DFT results

HSE06-D3(BJ)//r2SCAN+rVV10 gives the reaction O-Ni(C5H5)* + H2S → O-Ni(SH)* + CpH (co-reactant's ligand exchange; following O-H* + NiCp2 → O-Ni(C5H5)* + CpH; the grafted Ni is bonded to one O of the surface) on α-cristobalite SiO2(101) with 4.9 single silanols per nm² (1.63 nm² cell) (remark: not checked against measurements; its electronic state is in doubt) a reactant adsorption energy (negative if bound) of -0.39 eV.
ωB97M-V//r2SCAN+rVV10 gives the reaction H2 → H* + H* (dissociative adsorption) on clean r-TiO2(110) (1.15 nm² simulation cell) (remark: not checked against measurements; sensitive to the slab's thickness) a reactant adsorption energy (negative if bound) of -0.20 eV.
ωB97M-V//r2SCAN+rVV10 gives the reaction O-H* + ZnEt2 → O-ZnEt* + C2H6 (first ligand exchange) on hydroxylated monoclinic ZrO2(-111), with 2.3 terminal OH, 2.3 bridging OH and 2.3 H2O per nm² (1.33 nm² cell) (remark: not checked against measurements) a reactant adsorption energy (negative if bound) of -1.07 eV and an E(separated products, best site found) − E(separated reactants) of -2.00 eV.
RPBE//r2SCAN+rVV10 predicts that the ligand transfer F* + Al(NMe2)3 → NMe2* + AlF(NMe2)2, which hands NMe2 to a top Li atom (originally bonded to 5 F) on (100) facet of LiF (in-plane supercell area: 1.18 nm2) (remark: not checked against measurements) has a reactant adsorption energy before reaction (negative means binding) of 0.20 eV and a net reaction energy including product desorption, relative to the separated reactants, for the lowest-energy surface form found of 1.87 eV.